r2SCAN gives BaIn₂Sn (No. 11) a heat of formation of -0.53 eV atom⁻¹. r²SCAN+rVV10 gives PN₄H₈Cl (No. 60) a heat of formation of -0.55 eV atom⁻¹. r2SCAN gives IrIn₅ (No. 140) a heat of formation of -0.18 eV atom⁻¹. r²SCAN+U gives CaVP₄O₁₂ (No. 15) a heat of formation of -2.63 eV atom⁻¹. r2SCAN predicts that Fe5GaAl2 (I4/mmm) has a heat of formation of -0.11 eV atom⁻¹. r2SCAN gives TiFeSb (F-43m) a heat of formation of -0.36 eV atom⁻¹. r2SCAN predicts that YCuOS (No. 129) has a heat of formation of -2.25 eV atom⁻¹. r2SCAN predicts that FrLiCdO₂ (No. 12) has a heat of formation of -1.42 eV atom⁻¹. r²SCAN+rVV10 gives K₂Ga₂Se₃ (No. 12) a heat of formation of -1.08 eV atom⁻¹. r2SCAN predicts that CuIn4 (I4/mmm) has a heat of formation of -0.03 eV atom⁻¹. r2SCAN predicts that CoNb₃Se₆ (No. 182) has a heat of formation of -0.93 eV atom⁻¹. r2SCAN predicts that BaFe₂AsN₂ (No. 11) has a heat of formation of -0.49 eV atom⁻¹. r2SCAN predicts that HfRu₄Sn₃ (No. 139) has a heat of formation of -0.36 eV atom⁻¹. r2SCAN predicts that Ta₆CrRu₅ (No. 65) has a heat of formation of -0.33 eV atom⁻¹. r²SCAN+rVV10 gives BiNpCl₆ (No. 148) a heat of formation of -1.81 eV atom⁻¹. r²SCAN+U gives MnGe2F6 (C2/c) a heat of formation of -2.39 eV atom⁻¹. r²SCAN+U gives NaTl₂TiF₆ (No. 139) a heat of formation of -2.91 eV atom⁻¹. r²SCAN+rVV10 predicts that Ca₃NiSb₃ (No. 12) has a heat of formation of -0.88 eV atom⁻¹. r2SCAN predicts that K₄Ag₃F₁₀ (No. 139) has a heat of formation of -2.14 eV atom⁻¹. r²SCAN+U gives Fr₂LiPuBr₆ (No. 225) a heat of formation of -1.99 eV atom⁻¹. r2SCAN predicts that In₂NpCl₃F₃ (No. 38) has a heat of formation of -2.34 eV atom⁻¹. r2SCAN gives Co₅CuGe₃ (No. 193) a heat of formation of 0.02 eV atom⁻¹. r²SCAN+rVV10 gives La₄NiBr₅ (No. 71) a heat of formation of -1.64 eV atom⁻¹. r2SCAN gives Hf₅Ge₄ (No. 193) a heat of formation of -0.73 eV atom⁻¹.